Simulation summary

[r²SCAN] HfZr4MoN6 [Pm], neutral N vacancy (next to 1 Hf and 5 Zr), 24-atom cell: average outward relaxation of the first-neighbor shell around the defect = 0.041 Å, maximum atomic displacement in the host lattice = 0.075 Å
[r²SCAN] Mo1 Ni1 Pd1 Pt1 [#99], neutral Mo vacancy, periodic cell with 32 atoms: average outward relaxation of the first-neighbor shell around the defect = -0.061 Å, maximum atomic displacement in the host lattice = 0.111 Å
[r²SCAN] LaPtGe2 [P21/m], neutral La vacancy, 32-atom cell: average outward relaxation of the first-neighbor shell around the defect = -0.015 Å, maximum atomic displacement in the host lattice = 0.125 Å
[r²SCAN] Mg1 Pd9 Ti2 [#123], neutral Pd vacancy (site 1 of 4), periodic cell with 48 atoms: average outward relaxation of the first-neighbor shell around the defect = -0.023 Å, maximum atomic displacement in the host lattice = 0.058 Å
[r²SCAN] Al1 Ga2 In5 N8 [#156], neutral Ga vacancy (site 2 of 2), periodic cell with 48 atoms: average outward relaxation of the first-neighbor shell around the defect = 0.457 Å, maximum atomic displacement in the host lattice = 0.520 Å
[r²SCAN] Ru2CuZn9 [P4/mmm], neutral Zn-on-Cu antisite, 48-atom cell: average outward relaxation of the first-neighbor shell around the defect = 0.027 Å, maximum atomic displacement in the host lattice = 0.030 Å
[r²SCAN] Ga1 Pd9 Ta2 [#123], neutral Pd vacancy (site 3 of 4), periodic cell with 24 atoms: average outward relaxation of the first-neighbor shell around the defect = -0.037 Å, maximum atomic displacement in the host lattice = 0.067 Å
[r²SCAN] In5 Sn3 [#123], neutral In vacancy (site 1 of 3), periodic cell with 32 atoms: average outward relaxation of the first-neighbor shell around the defect = -0.130 Å, maximum atomic displacement in the host lattice = 0.395 Å